{"formula": "C15H8O7S", "sg": "P-1, no. 2", "xc": "r2SCAN+rVV10", "field gradient Vzz (S) [×10²¹ V/m²]": -8.19, "field gradient's asymmetry (S)": 0.66, "quadrupole coupling size (S) [MHz]": 13.7, "highest NQR line (S) [MHz]": 7.34}
{"formula": "NH4I phase III", "xc": "r2SCAN+rVV10", "field gradient Vzz (N) [×10²¹ V/m²]": -0.01, "field gradient's asymmetry (N)": 0.00, "quadrupole coupling size (N) [MHz]": 0.0049, "highest NQR line (N) [MHz]": 0.0036, "field gradient Vzz (H) [×10²¹ V/m²]": 2.87, "field gradient's asymmetry (H)": 0.00}